Simulation summary

Calculations on a Ga atom (bonded to 4 O; to 5 O without the defect; 2.38 Å from the defect) at an O vacancy (charge 0; the missing O was bonded to 1 In and 2 Ga; nearest metals Ga at 1.7 Å, In at 1.9 Å, Ga at 2.4 Å, In at 3.3 Å and Ga at 3.4 Å) in amorphous phase of InGaZnO4 (3 K/ps quench) with r²SCAN (remark: not checked against measurements; a learned potential made the glass; with the core hole its sign may differ) yield an initial-state ΔBE(Ga 1s) vs. the Ga mean in the defect-free film of 0.76 eV and a change in the atom's initial-state Ga 1s binding energy on introducing the defect of 0.36 eV.

Calculations on a Ga atom (bonded to 4 O; 3.35 Å from the defect) at an O vacancy (charge 0; the missing O was bonded to 3 Ga; nearest metals Ga at 1.4 Å, Ga at 1.6 Å, Ga at 2.3 Å, Ga at 3.4 Å and Zn at 3.4 Å) in amorphous Ga-Zn oxide (Ga:Zn = 2:1) with r²SCAN (remark: not checked against measurements; a learned potential made the glass; with the core hole its sign may differ) yield an initial-state ΔBE(Ga 1s) vs. the Ga mean in the defect-free film of 0.12 eV and a change in the atom's initial-state Ga 1s binding energy on introducing the defect of -0.04 eV.

With r²SCAN, we obtain for a Ga atom (with a share of the trapped electrons; neighbours O at 1.89, 1.91 and 1.91 Å; nearest metal Zn at 2.71 Å; 1.69 Å from the defect) at an O vacancy (charge 0; the missing O was bonded to 1 In, 1 Ga and 2 Zn; nearest metals Ga at 1.7 Å, Zn at 1.9 Å, Zn at 2.0 Å, In at 2.9 Å and Ga at 3.2 Å) in amorphous In-Ga-Zn-O (In:Ga:Zn = 4:2:3) (remark: not checked against measurements; a learned potential made the glass; with the core hole its sign may differ) an initial-state ΔBE(Ga 1s) vs. the Ga mean in the defect-free film of 0.39 eV and a change in the atom's initial-state Ga 1s binding energy on introducing the defect of 0.09 eV.

Calculations on a Ga atom (with a share of the trapped electrons; neighbours O at 1.85, 1.90 and 1.90 Å; nearest metal Ga at 2.58 Å; 1.67 Å from the defect) at an O vacancy (charge 0; the missing O was bonded to 3 Ga; nearest metals Ga at 1.5 Å, Ga at 1.7 Å, Ga at 2.2 Å, Ga at 3.3 Å and Ga at 3.5 Å) in amorphous Ga2O3 with r²SCAN (remark: not checked against measurements; a learned potential made the glass; with the core hole its sign may differ) yield an initial-state ΔBE(Ga 1s) vs. the Ga mean in the defect-free film of 0.27 eV and a change in the atom's initial-state Ga 1s binding energy on introducing the defect of 0.16 eV.

With r²SCAN, we obtain for a Ga atom (bonded to 4 O; 3.48 Å from the defect) at interstitial H (charge -1; as H on metal; nearest metals In at 1.8 Å, Zn at 2.0 Å, In at 2.8 Å, Ga at 2.9 Å and Zn at 3.2 Å) in amorphous In-Ga-Zn-O (In:Ga:Zn = 1:3:2) (remark: not checked against measurements; a learned potential made the glass; usually not the lowest form at this charge; without the cell's charged background, about 0.2 eV higher per unit of positive charge; with the core hole its sign may differ) an initial-state ΔBE(Ga 1s) vs. the Ga mean in the defect-free film of 0.03 eV and a change in the atom's initial-state Ga 1s binding energy on introducing the defect of -0.10 eV.

With r²SCAN, we obtain for a Ga atom (bonded to 5 O; 3.48 Å from the defect) at an O vacancy (charge 0; the missing O was bonded to 3 Ga; nearest metals Ga at 1.5 Å, Ga at 1.7 Å, Ga at 2.7 Å, Zn at 3.1 Å and Zn at 3.2 Å) in amorphous Ga-Zn oxide (Ga:Zn = 1:1) (remark: not checked against measurements; a learned potential made the glass; with the core hole its sign may differ) an initial-state ΔBE(Ga 1s) vs. the Ga mean in the defect-free film of 0.02 eV and a change in the atom's initial-state Ga 1s binding energy on introducing the defect of -0.26 eV.

With r²SCAN, we obtain for a Ga atom (bonded to 4 O; 3.02 Å from the defect) at interstitial H (charge +1; as a hydroxyl; nearest metals Zn at 2.6 Å, In at 2.6 Å, In at 2.6 Å, Zn at 3.0 Å and Ga at 3.0 Å) in amorphous In-Ga-Zn oxide (In:Ga:Zn = 2:1:1) (remark: not checked against measurements; a learned potential made the glass; without the cell's charged background, about 0.2 eV higher per unit of positive charge; with the core hole its sign may differ) an initial-state ΔBE(Ga 1s) vs. the Ga mean in the defect-free film of 0.35 eV and a change in the atom's initial-state Ga 1s binding energy on introducing the defect of 0.10 eV.

Calculations on a Ga atom (with a share of the trapped electrons; neighbours O at 1.90, 1.90 and 1.96 Å; H at 1.86 Å; nearest metal Ga at 2.43 Å; 1.58 Å from the defect) at an O vacancy holding one H (charge -1; as H on metal; the missing O was bonded to 3 Ga; nearest metals Ga at 1.6 Å, Ga at 1.8 Å, Ga at 2.1 Å, Ga at 3.4 Å and Ga at 3.4 Å) in a-GaZnO (Ga:Zn = 5:1) with r²SCAN (remark: not checked against measurements; a learned potential made the glass; metals trap two of the electrons, and in HSE06 such forms are almost never as stable as charge +1; without the cell's charged background, about 0.2 eV higher per unit of positive charge; with the core hole its sign may differ) yield an initial-state ΔBE(Ga 1s) vs. the Ga mean in the defect-free film of 0.13 eV and a change in the atom's initial-state Ga 1s binding energy on introducing the defect of -0.11 eV.

Calculations on a Ga atom (neighbours O at 1.95, 1.96, 1.98 and 1.99 Å; H at 1.72 Å; nearest metal Ga at 3.00 Å; 1.72 Å from the defect) at an O vacancy holding one H (charge +1; as H on metal; the missing O was bonded to 3 Ga; nearest metals Ga at 1.9 Å, Ga at 2.1 Å, Ga at 2.3 Å, In at 3.0 Å and Ga at 3.4 Å) in amorphous In-Ga oxide (In:Ga = 1:5) with r²SCAN (remark: not checked against measurements; a learned potential made the glass; without the cell's charged background, about 0.2 eV higher per unit of positive charge; with the core hole its sign may differ) yield an initial-state ΔBE(Ga 1s) vs. the Ga mean in the defect-free film of 0.72 eV and a change in the atom's initial-state Ga 1s binding energy on introducing the defect of 0.37 eV.